DFT results

With LDA, we obtain for hexagonal ZrCuSn intermetallic (No. 187) (remark: doubtful: it includes the strain energy of another functional's geometry) a ΔE relative to P63mc of 37.06 meV atom⁻¹.

Calculations on cubic barium monoxide (No. 216) with HSE06 (remark: doubtful: it includes the strain energy of another functional's geometry) yield a ΔE relative to P63mc of -22.81 meV atom⁻¹.